Computed values

We ran r2SCAN-L on Ag8Ti (space group I4/mmm, No. 139) and found that its V/N is 17.7 A^3/atom.

We ran GGA-PBEsol on AgPO3 (silver metaphosphate) (space group R-3, No. 148) and found that its effective mass of electrons is 0.39 m0.